Computed values

Crystal, Symmetry, Method, Result
YSbTe, No. 62, r2SCAN+rVV10, electron DOS effective mass 0.46 m0; conduction band effective density of states Nc at room temperature 7.8e+18 cm^-3; energy difference between the first and second conduction bands 0.51 eV; mh 0.35 m0; hole DOS mass mdh 0.80 m0; effective DOS Nv (T = 300 K) 1.8e+19 cm^-3
Sr2Ti2As2OF2, I4/mmm, DFT (r2SCAN), electron DOS effective mass 1.3 m0; conduction band effective density of states Nc at room temperature 3.8e+19 cm^-3; splitting between the lowest CB and the next like-spin CB 0.24 eV; mh 2.5 m0; hole DOS mass mdh 6.4 m0; effective DOS Nv (T = 300 K) 4e+20 cm^-3
Mg3CaBa2F12, No. 166, DFT (r2SCAN), electron DOS effective mass 0.52 m0; conduction band effective density of states Nc at room temperature 9.4e+18 cm^-3; energy difference between the first and second conduction bands 0.27 eV; mh 9.1 m0; hole DOS mass mdh 17 m0; effective DOS Nv (T = 300 K) 1.7e+21 cm^-3
Ir2Cs3H9, No. 194, DFT (r2SCAN), electron DOS effective mass 6.4 m0; conduction band effective density of states Nc at room temperature 4.1e+20 cm^-3; energy difference between the first and second conduction bands 0.14 eV; mh 8.4 m0; hole DOS mass mdh 5.7 m0; effective DOS Nv (T = 300 K) 3.4e+20 cm^-3
CoGaAlS4, P4122, DFT (r2SCAN), electron DOS effective mass 19 m0; conduction band effective density of states Nc at room temperature 2.1e+21 cm^-3; splitting between the lowest CB and the next like-spin CB 0.00 eV; mh 6.4 m0; hole DOS mass mdh 6.7 m0; effective DOS Nv (T = 300 K) 4.3e+20 cm^-3
RhCaSr3O6, No. 167, DFT (r2SCAN), electron DOS effective mass 5.1 m0; conduction band effective density of states Nc at room temperature 2.9e+20 cm^-3; splitting between the lowest CB and the next like-spin CB 0.00 eV; E_CBM(opposite spin) − E_CBM 2.37 eV; mh 3.1 m0; hole DOS mass mdh 3.8 m0
K4CeY3Se8, R-3m, r2SCAN+rVV10, electron DOS effective mass 0.94 m0; conduction band effective density of states Nc at room temperature 2.3e+19 cm^-3; splitting between the lowest CB and the next like-spin CB 0.00 eV; E_CBM(opposite spin) − E_CBM 0.04 eV; hole DOS mass mdh 18 m0; effective DOS Nv (T = 300 K) 1.9e+21 cm^-3
Cs2TiO8P2, No. 62, DFT (r2SCAN), electron DOS effective mass 7.8 m0; conduction band effective density of states Nc at room temperature 5.5e+20 cm^-3; energy difference between the first and second conduction bands 0.00 eV; mh 7.5 m0; hole DOS mass mdh 17 m0; effective DOS Nv (T = 300 K) 1.8e+21 cm^-3
AcS2, No. 14, r2SCAN+rVV10, electron DOS effective mass 0.41 m0; conduction band effective density of states Nc at room temperature 6.6e+18 cm^-3; energy difference between the first and second conduction bands 1.00 eV; mh 0.64 m0; hole DOS mass mdh 1.9 m0; effective DOS Nv (T = 300 K) 6.6e+19 cm^-3
CaAsO2I, No. 11, DFT (r2SCAN), electron DOS effective mass 3.3 m0; conduction band effective density of states Nc at room temperature 1.5e+20 cm^-3; energy difference between the first and second conduction bands 0.74 eV; mh 1.7 m0; hole DOS mass mdh 4.0 m0; effective DOS Nv (T = 300 K) 2e+20 cm^-3
In2ZnTe2S2, No. 5, r2SCAN+rVV10, electron DOS effective mass 0.19 m0; conduction band effective density of states Nc at room temperature 2.1e+18 cm^-3; energy difference between the first and second conduction bands 1.05 eV; mh 0.36 m0; hole DOS mass mdh 1.2 m0; effective DOS Nv (T = 300 K) 3.2e+19 cm^-3
CaH4P2O8, No. 2, DFT (r2SCAN), electron DOS effective mass 0.55 m0; conduction band effective density of states Nc at room temperature 1e+19 cm^-3; energy difference between the first and second conduction bands 1.62 eV; mh 33 m0; hole DOS mass mdh 20 m0; effective DOS Nv (T = 300 K) 2.3e+21 cm^-3
Ca2(O2)Cl3, C2/m, DFT (r2SCAN), electron DOS effective mass 14 m0; conduction band effective density of states Nc at room temperature 1.3e+21 cm^-3; splitting between the lowest CB and the next like-spin CB 2.68 eV; mh 17 m0; hole DOS mass mdh 15 m0; effective DOS Nv (T = 300 K) 1.4e+21 cm^-3
Na4U3MoN8, R-3m, DFT (r2SCAN), electron DOS effective mass 5.5 m0; conduction band effective density of states Nc at room temperature 3.2e+20 cm^-3; splitting between the lowest CB and the next like-spin CB 0.02 eV; mh 17 m0; hole DOS mass mdh 11 m0; effective DOS Nv (T = 300 K) 8.6e+20 cm^-3
Ti(TeO3)2, P21/c, DFT (r2SCAN), electron DOS effective mass 1.1 m0; conduction band effective density of states Nc at room temperature 2.7e+19 cm^-3; energy difference between the first and second conduction bands 0.35 eV; mh 2.6 m0; hole DOS mass mdh 3.8 m0; effective DOS Nv (T = 300 K) 1.9e+20 cm^-3
IrPtSrO6, No. 149, DFT (r2SCAN), electron DOS effective mass 6.2 m0; conduction band effective density of states Nc at room temperature 3.9e+20 cm^-3; splitting between the lowest CB and the next like-spin CB 0.24 eV; mh 3.4 m0; hole DOS mass mdh 6.4 m0; effective DOS Nv (T = 300 K) 4e+20 cm^-3
NaI3O8, P-4, DFT (r2SCAN), electron DOS effective mass 3.6 m0; conduction band effective density of states Nc at room temperature 1.7e+20 cm^-3; energy difference between the first and second conduction bands 0.00 eV; mh 4.0 m0; hole DOS mass mdh 7.0 m0; effective DOS Nv (T = 300 K) 4.6e+20 cm^-3
AlBa3O4F, No. 62, DFT (r2SCAN), electron DOS effective mass 0.91 m0; conduction band effective density of states Nc at room temperature 2.2e+19 cm^-3; energy difference between the first and second conduction bands 0.27 eV; mh 3.8 m0; hole DOS mass mdh 7.8 m0; effective DOS Nv (T = 300 K) 5.5e+20 cm^-3
NbLaCa2O6, No. 7, DFT (r2SCAN), electron DOS effective mass 1.8 m0; conduction band effective density of states Nc at room temperature 5.8e+19 cm^-3; energy difference between the first and second conduction bands 0.11 eV; mh 4.7 m0; hole DOS mass mdh 5.7 m0; effective DOS Nv (T = 300 K) 3.4e+20 cm^-3
V2O5, No. 43, DFT (r2SCAN), electron DOS effective mass 5.2 m0; conduction band effective density of states Nc at room temperature 3e+20 cm^-3; energy difference between the first and second conduction bands 0.23 eV; mh 11 m0; hole DOS mass mdh 11 m0; effective DOS Nv (T = 300 K) 9e+20 cm^-3
NpFeCd2O6, No. 2, r2SCAN+U, electron DOS effective mass 2.4 m0; conduction band effective density of states Nc at room temperature 9.3e+19 cm^-3; splitting between the lowest CB and the next like-spin CB 0.18 eV; E_CBM(opposite spin) − E_CBM 0.23 eV; mh 4.6 m0; hole DOS mass mdh 2.9 m0
K2TlFeF6, P21/c, r2SCAN+U, electron DOS effective mass 47 m0; conduction band effective density of states Nc at room temperature 8e+21 cm^-3; splitting between the lowest CB and the next like-spin CB 0.00 eV; mh 2.0 m0; hole DOS mass mdh 3.4 m0; effective DOS Nv (T = 300 K) 1.6e+20 cm^-3
SnCs2AsH, No. 11, r2SCAN+rVV10, electron DOS effective mass 0.60 m0; conduction band effective density of states Nc at room temperature 1.2e+19 cm^-3; energy difference between the first and second conduction bands 0.32 eV; mh 0.78 m0; hole DOS mass mdh 1.6 m0; effective DOS Nv (T = 300 K) 5.2e+19 cm^-3
HgGdRbS3, No. 63, r2SCAN+rVV10, electron DOS effective mass 0.37 m0; conduction band effective density of states Nc at room temperature 5.6e+18 cm^-3; splitting between the lowest CB and the next like-spin CB 0.54 eV; mh 1.6 m0; hole DOS mass mdh 2.6 m0; effective DOS Nv (T = 300 K) 1.1e+20 cm^-3
EuHAt, No. 129, r2SCAN+rVV10, electron DOS effective mass 0.51 m0; conduction band effective density of states Nc at room temperature 9.1e+18 cm^-3; splitting between the lowest CB and the next like-spin CB 0.00 eV; E_CBM(opposite spin) − E_CBM 0.47 eV; mh 28 m0; hole DOS mass mdh 24 m0
AuNa3O2, No. 72, DFT (r2SCAN), electron DOS effective mass 1.9 m0; conduction band effective density of states Nc at room temperature 6.6e+19 cm^-3; energy difference between the first and second conduction bands 1.16 eV; mh 0.51 m0; hole DOS mass mdh 1.1 m0; effective DOS Nv (T = 300 K) 3e+19 cm^-3
CdSrKBr5, No. 15, r2SCAN+rVV10, electron DOS effective mass 0.44 m0; conduction band effective density of states Nc at room temperature 7.3e+18 cm^-3; energy difference between the first and second conduction bands 0.76 eV; mh 3.5 m0; hole DOS mass mdh 3.2 m0; effective DOS Nv (T = 300 K) 1.4e+20 cm^-3
AlNb(PO4)2(SO4), Cc, DFT (r2SCAN), electron DOS effective mass 5.2 m0; conduction band effective density of states Nc at room temperature 3e+20 cm^-3; energy difference between the first and second conduction bands 0.07 eV; mh 4.0 m0; hole DOS mass mdh 6.4 m0; effective DOS Nv (T = 300 K) 4.1e+20 cm^-3
TlSbF4, No. 14, DFT (r2SCAN), electron DOS effective mass 2.4 m0; conduction band effective density of states Nc at room temperature 9.6e+19 cm^-3; energy difference between the first and second conduction bands 0.00 eV; mh 2.9 m0; hole DOS mass mdh 2.9 m0; effective DOS Nv (T = 300 K) 1.3e+20 cm^-3
MnO2, R-3m, r2SCAN+U+rVV10, electron DOS effective mass 2.0 m0; conduction band effective density of states Nc at room temperature 7.1e+19 cm^-3; splitting between the lowest CB and the next like-spin CB 0.37 eV; E_CBM(opposite spin) − E_CBM 0.62 eV; mh 4.7 m0; hole DOS mass mdh 14 m0
Cu3KTe2, No. 12, DFT (r2SCAN), electron DOS effective mass 0.19 m0; conduction band effective density of states Nc at room temperature 2e+18 cm^-3; energy difference between the first and second conduction bands 0.48 eV; mh 0.44 m0; hole DOS mass mdh 1.8 m0; effective DOS Nv (T = 300 K) 6.2e+19 cm^-3
U3InO10, No. 2, r2SCAN+U, electron DOS effective mass 34 m0; conduction band effective density of states Nc at room temperature 5.1e+21 cm^-3; splitting between the lowest CB and the next like-spin CB 0.00 eV; hole DOS mass mdh 26 m0; effective DOS Nv (T = 300 K) 3.3e+21 cm^-3; ΔE to next VB (same spin) 1.18 eV